optPBE-vdW gives Sn_S (4-fold site) in silver aluminium sulfide (space group P3m1, #156) (site fraction 1/18) a calculated HOMO-LUMO gap of 0.000 eV. HSE gives the V2Ni13 (1 0 0) surface (space group P-1, #2) (t_film = 8.5 Å) (remark: doubtful: it includes the strain energy of another functional's geometry) a surface energy σ of 2.47 J/m2. HSE gives the (001) surface of V3WCr (space group C2/m) (11.7 Å film) a calculated band gap of 0.00 eV. HSE12s predicts that As substituting for S (site 7 of 7) in Ta2W2S7Se (space group Cm) (1 in 21) has a DOS near EF (about ±0.4 eV) of 0.245 states/eV per atom. HSE gives the RaGaAs (11-20) surface (space group P3m1, #156) (t_film = 13.1 Å) an ionization energy of 3.03 eV. HSE gives Ge substituting for As (site 2 of 2) in In6PAs2Sb3 (space group P3m1) (1 in 6) a calculated HOMO-LUMO gap of 0.000 eV. WC predicts that the Ca4Ag2ZnGa (11-20) surface (space group R-3m, #166) (t_film = 5.1 Å) (remark: doubtful: it includes the strain energy of another functional's geometry) has a surface energy σ of 0.82 J/m2. r²SCAN+D3(BJ)-ATM gives Zr2S3 (space group C2/m, #12) a DOS near EF (about ±0.4 eV) of 0.408 states/eV per atom. HLE16 predicts that Bi_Te (next to 4 Cd) in Cd4HgZnTe6 (space group R3, #146) (site fraction 1/12) has a calculated max. energy gap near EF of 0.468 eV and a calculated HOMO-LUMO gap of 0.000 eV. rVV10 gives YGaN2 (space group P3m1, #156) (remark: doubtful) a hole conductivity effective mass (directional harmonic mean) of 1.659 m0. rVV10 predicts that Y substituting for In in Bi2Te3-type In2Te3 (space group R-3m) (1 in 14) (remark: doubtful: it relaxed to a cell whose proportions differ from the given one's by over 8%) has a DOS near EF (about ±0.4 eV) of 0.403 states/eV per atom. GGA-PBEsol predicts that a (100) film of WCo2Ni (about 9 Å thick ({110} on the underlying tetragonal axes)) has an a-axis lattice constant of 3.601 angstrom, a lattice constant b of 6.988 angstrom, a mean nearest-neighbour distance of 2.448 angstrom and a thickness between the outermost atoms of 7.148 angstrom. r²SCAN+SOC gives the CoCrP2 (0 0 1) surface (space group P21/m, #11) (t_film = 5.8 Å) a net magnetic moment μ of 0.73 μB/atom. HSE gives the TiNb2Ru6Al3 (0 0 1) surface (space group Immm, #71) (t_film = 12.9 Å) a DOS near EF (about ±0.2 eV) of 0.241 states/eV per atom. GGA-PBEsol predicts that CaAl3Ge (space group P1, #1) has a K0 of 59 GPa. MACE-MPA-0 (machine-learned potential) predicts that Sc6N5 (space group C2/m, #12) has a ΔHf of -1.81 eV/atom. SG4 predicts that Sr2NiGe2 (space group C2/m, #12) has a DOS near EF (about ±0.2 eV) of 0.653 states/eV per atom. r²SCAN+rVV10 gives Mo_Hf in CrHfAs2 (space group P-3m1, #164) (site fraction 1/8) a DOS near EF (about ±0.4 eV) of 0.418 states/eV per atom, a spin polarization near EF of -0.38 %, a net spin magnetic moment per cell of 0.189 Bohr magnetons and a largest local spin magnetic moment μ_spin of 3.120 Bohr magnetons. r²SCAN predicts that the CaCoNiSi2 (1 0 0) surface (space group I-4m2, #119) (t_film = 5.8 Å) has a vacuum work function of 3.99 eV. r²SCAN gives the CaMnRuGe2 (1 0 0) surface (space group I-4m2, #119) (t_film = 6.0 Å) a net magnetic moment μ of 0.67 μB/atom. RPA@r²SCAN predicts that W2Ru2CoPdSi6 (space group Fmm2, #42) has a mixing energy relative to WRuCoSi3 and WRuPdSi3 in the Pmm2 structure of -8.351 meV per atom. HSE predicts that the Ag2GeTe3 (0 1 0) surface (space group Cc, #9) (t_film = 13.3 Å) has a surface energy σ of 0.25 J/m2. GGA-PBEsol predicts that the Pd4AuIn (1 0 0) surface (space group C2/m, #12) (t_film = 16.8 Å) (remark: doubtful) has a DOS near EF (about ±0.2 eV) of 0.565 states/eV per atom. r²SCAN predicts that the Zr2FePd (1 1 0) surface (space group P4/mmm, #123) (t_film = 6.8 Å) has a net magnetic moment μ of 0.13 μB/atom. PBEsol+SOC gives B1 indium(III) arsenide a DOS near EF (about ±0.4 eV) of 0.520 states/eV per atom. HSE predicts that Al_Ga in lithium tetraiodogallate (space group I-4, #82) (site fraction 1/5) has a calculated max. energy gap near EF of 3.906 eV and a calculated HOMO-LUMO gap of 3.906 eV. LDA predicts that neutral v_Sn in Zr4NiSn (space group P4/mcc, #124) (cell size N_atoms = 24) has a DOS near EF (about ±0.4 eV) of 1.300 states/eV per atom. r²SCAN gives Li4Hf3TiRh4Pb4 (space group P-43m, #215) a hole conductivity effective mass (directional harmonic mean) of 0.569 m0, a median optical transition energy of 3.082 eV and a mixing energy relative to LiHfRhPb and LiTiRhPb in the F-43m structure of 0.622 meV per atom. DSH predicts that neutral v_Ba in LiBaOH (space group P4/nmm, #129) (cell size N_atoms = 32) (remark: doubtful) has a calculated max. energy gap near EF of 3.191 eV and a net spin magnetic moment per cell of 2 Bohr magnetons. HSE gives a neutral Ag vacancy (site 3 of 3) in Ca4MgAg3 (space group P4/mmm) (32-atom cell) a DOS near EF (about ±0.4 eV) of 0.631 states/eV per atom. HSE predicts that MnFe5Ni6 (space group P4/mmm, #123) (remark: doubtful: it includes the strain energy of another functional's geometry) has a ΔHf of -0.09 eV/atom. GGA-PBEsol predicts that Fe3Co2Ni (space group P4mm, #99) has a lowest Γ-point phonon frequency excluding acoustic modes (imaginary reported as negative) of 92.62 cm-1.